Simulation summary

| crystal | symmetry | system | theory | remark | defect formation energy [eV] |
|---|---|---|---|---|---|
| Mg15Mn intermetallic | P-6m2, #187 | neutral Mg vacancy (VMg) (site 2 of 5), 48-atom cell, Mg-rich | BLYP | doubtful: it includes the strain energy of another functional's geometry | 0.30 |
| La4PoTe3 | Pm-3m, #221 | neutral Po vacancy (VPo), 32-atom cell, from the pure elements | PBEsol | - | 3.29 |